r2SCAN on r2SCAN+rVV10 geometries gives a slab model of the monoclinic Hf0.5Zr0.5O2 (-111) surface (P21/c, free-standing, 3 cation layers) (alternating Hf/Zr layers, coverage of 4 H2O per 44 Å² surface cell on each side) (remark: not checked against measurements; some molecules are loosely bound and turn easily; sensitive to the arrangement of H) a magnitude of the vacuum-level offset between the two faces of 0.02 eV. r2SCAN on r2SCAN+rVV10 geometries predicts that a slab model of the monoclinic HfO2 (-101) surface (P21/c, free-standing, 8 cation layers) (each surface carrying 4 added H2O per 35 Å²) (remark: not checked against measurements; some molecules are loosely bound and turn easily; sensitive to the arrangement of H) has a magnitude of the vacuum-level offset between the two faces of 0.01 eV. HSE06 on r2SCAN+rVV10 geometries gives a free-standing (110) film of 6 cation layers cut from tetragonal (P42/nmc) ZrO2 (indexed on a 3.6 × 3.6 × 5.2 Å cell, with 2 H2O taken up on each face per 26 Å² cell) (remark: not checked against measurements; sensitive to the arrangement of H) a magnitude of the vacuum-level offset between the two faces of 0.01 eV and a change in ionization potential relative to the bare film (from the bulk VBM, averaged over both surfaces) of -2.03 eV.